According to r²SCAN, RbGa3(SeO3)2F6 [P6_3mc] has a Se 4p orbital occupancy per atom of 2.1, a barycentre of the filled part of the Se 4p band referenced to the valence band edge Ev of -3.95 eV, an O 2p orbital occupancy per atom of 4.9, a barycentre of the filled part of the O 2p band referenced to the valence band edge Ev of -1.98 eV, a F 2p orbital occupancy per atom of 5.6 and a barycentre of the filled part of the F 2p band referenced to the valence band edge Ev of -3.35 eV.

According to HSE, Au2SnTe (gold tin telluride) [P2_1/m] has a calculated energy gap of 0.0 eV.

According to r²SCAN, Mg8PtGe2 (magnesium platinum germanide) [C2/m] has an interband part of Im ε(ω) at a photon energy of 3 eV of 16 and an interband part of Im ε(ω) at a photon energy of 5 eV of 4.3.

According to r²SCAN, Ca2MnAs2 (calcium manganese arsenide) [Ibam] has an electron effective mass for density of states calculations of 0.80 m0, an effective density of states in the conduction band at 300 K of 1.8e+19 per cm³, a spacing of the two lowest conduction bands in the spin channel of the CBM of 0.02 eV, an effective hole mass of 1.3 m0, an effective hole mass for density of states calculations of 2.1 m0 and an effective density of states for holes at T = 300 K of 7.4e+19 per cm³.